crystal & symmetry & method & result \\
\hline
LuMn4Al8 & I4/mmm & DFT (r2SCAN) & ΔEf -0.36 eV per atom \\
IrK2Rb2O4 & C2/m, No. 12 & DFT (r2SCAN) & effective mass of electrons along the crystallographic b axis 7.0 mₑ; electron effective mass me* at 22° to [101] 24 mₑ \\